{"formula": "Al(NMe2)3 adsorbed on bare Cu(111)", "case": "coverage 0.67 per nm², intact", "xc": "r2SCAN+rVV10", "shortest Al_ads–Cu_surf bond distance [Å]": 2.55, "shortest N_ads–Cu_surf bond distance [Å]": 2.10, "largest Al-N bond length change upon adsorption [Å]": 0.122, "largest C-N bond length change upon adsorption [Å]": 0.025}
{"formula": "Al(iPr-amd)Cl2 adsorbed on Al-terminated θ-CuAl2(001)", "case": "iPr-amd: N,N'-diisopropylacetamidinate", "xc": "rev-vdW-DF2", "smallest bond length between Al of the adsorbate and Cu of the surface [Å]": 2.55, "d_min(Al_ads-Al_surf) [Å]": 2.81, "smallest bond length between C of the adsorbate and Al of the surface [Å]": 2.22, "smallest bond length between N of the adsorbate and Al of the surface [Å]": 1.94, "smallest bond length between Cl of the adsorbate and Al of the surface [Å]": 2.44, "Al-C bond length of the adsorbed species [Å]": 2.54}